Calculated properties

When the reaction HCl(g) → Cl(surface) + 1/2 H2(g) on initially clean Ir(100) after adsorption of 20.4 Cl atoms per nm² (surface unit cell of 1.18 nm²) is calculated with r2SCAN+rVV10 (remark: this method missed its lab check; a rebuilt layer, which a real surface needn't reach; r2SCAN+rVV10's magnetism here may be an artefact), the mean reaction energy (from zero up to this coverage) is -0.26 eV.

When a surface Pd atom (bonded to 9 Pd, and to N of the adsorbate; 0.2 Å above the adsorbate-free surface's top heavy atom; one of 2 alike) beside the adsorbed product of the step Ti(NMe2)4 → Ti(NMe2)3* + NMe2* on bare Pd(111) surface (surface concentration Γ = 0.95 nm⁻²) is calculated with RPBE ΔSCF on r2SCAN+rVV10 geometries (remark: its lab check passed, but had no case like this; the product may have lower forms), the core-level Pd 3d5/2 binding energy (from the Fermi level, calibrated to one measured line) is 335.22 eV and the core-level Pd 3d5/2 binding-energy shift (relative to the substrate's own line) is 0.13 eV.

We ran transition-state theory with Eckart tunneling on ωB97M-V//ωB97X-D3(BJ) on the protonolysis reaction WBr5 + CH3CH(CH3)OH → W(CH3CH(CH3)O)Br4 + HBr in the gas phase (remark: this method missed its lab check on rates; overstated, as the saddle lies below the reactants; strong spin-orbit coupling is left out) and found that its log10 of the rate constant in cm³ molecule⁻¹ s⁻¹ (100 °C, high-pressure limit) is -13.9, its log10 of the rate constant in cm³ molecule⁻¹ s⁻¹ (200 °C, high-pressure limit) is -14.4, its log10 of the rate constant in cm³ molecule⁻¹ s⁻¹ (300 °C, high-pressure limit) is -14.6 and its log10 of the rate constant in cm³ molecule⁻¹ s⁻¹ (400 °C, high-pressure limit) is -14.8.

When AlH(N(CH$_{3}$)$_{3}$)* → AlH* + N(CH$_{3}$)$_{3}$* on Al/Ru-terminated RuAl(110) is calculated with r2SCAN+rVV10//rev-vdW-DF2 (remark: this method puts whole depositions too far uphill; the slab's lower magnetic state isn't used), the reaction energy (each species adsorbed separately) is 0.51 eV.

We ran DFT (PBEsol) on layered hexagonal AlN alloyed with Zn and Ti (16.7% and 16.7% of the cation sublattice, respectively), flat layers imposed (ε$_{xx}$ = ε$_{yy}$ = -1% referred to the wurtzite phase's (0001) plane, one SQS realization, Al$_{32}$Zn$_{8}$Ti$_{8}$N$_{48}$) (remark: not checked against measurements) and found that its lattice constant a is 3.136 Å and its lattice constant c is 4.563 Å.

We ran r2SCAN meta-GGA on BAs (space group F-43m) doped with 5.7×10²⁰ cm⁻³ O occupying 1.56% of the As sublattice (periodic array of neutral dopants, at the undoped r2SCAN lattice, site symmetry mm2) (remark: not checked against measurements; another form is close in energy, and other methods may prefer it) and found that its mean linear lattice strain if the cell were freed is -0.042 %, its linear lattice strain per dopant density is -0.74 Å³ and its calculated change in the band gap from the dopants' lattice strain alone is -0.001 eV.

When an isolated 3.03 nm thick (10$\bar{1}$0) slab of WC [P$\bar{6}$m2] (24 atomic planes, top and bottom surfaces differ, upper one terminated by C) is calculated with r2SCAN meta-GGA (remark: this method missed its lab check on elements' work functions; magnetic here, unlike the bulk, perhaps spuriously), the work function (mean of the top and bottom faces) is 5.39 eV.

We ran rev-vdW-DF2 on the reaction (CH3)2NNH2* → N(CH3)2* + NH2* on Ru(0001) precovered with 2.9 PF3 per nm² (1.02 nm² cell) (remark: this method missed its lab check on clean surfaces' barriers) and found that its activation barrier from the adsorbed reactant is 0.48 eV and its energy of the transition state less that on the clean surface, both relative to the gas is -0.20 eV.

We ran r2SCAN meta-GGA on the vacancy–zinc complex (V$_{Cu}$–Zn$_{Cu}$) in Cu$_{2}$O [Pn$\bar{3}$m] (in the q = 0 charge state) (remark: such values missed their lab check, which had only other elements) and found that its initial-state Cu 2p binding-energy shift from the perfect crystal (mean over 4 atoms 2.7 Å from the defect's centre) is 0.15 eV, its initial-state Cu 2p binding-energy shift from the perfect crystal (mean over 3 atoms 3.2 Å from the defect's centre) is -0.05 eV and its initial-state Cu 2p binding-energy shift from the perfect crystal (mean over 4 atoms 3.7 Å from the defect's centre) is -0.08 eV.

We ran HISS on an O vacancy with added H near the Al$_{2}$O$_{3}$/GaN(0001) interface (2.7 Å deep in a-Al$_{2}$O$_{3}$ on Ga-face GaN (0001), interface 1) (remark: one site in one model; the carrier is trapped on other atoms nearby; not checked against measurements) and found that its binding energy (positive if bound) relative to a free H atom (charge +1 before and after) is 3.29 eV.

We ran DD-PBE0 on HSE06 geometries on Al on Zr's site next to N on O's site in monoclinic ZrO2 [P21/c] (charge -1, spin 1/2, on the O site with 3 Zr at a mean 2.09 Å, about C1 symmetry, nucleus: Zr with 6 O at 2.05 to 2.31 Å and 1 N at 2.22 Å, 2.22 Å from the atom with the most spin) (remark: this charge is never the stable one) and found that its quadrupole coupling eQVzz/h of ⁹¹Zr is -24.7 MHz and its net spin on the atom (in its Voronoi cell) is -0.006 electrons.

We ran HSE06 hybrid DFT on N on O's site in cubic Y2O3 [Ia-3] (net spin 2 μB at charge +3 and 1 μB at charge +2) (remark: it has rearranged away from the named sites; one charge is never the lowest (negative U); such values missed their lab check) and found that its emission width at 0 K (electron capture at charge +3) is 0.57 eV.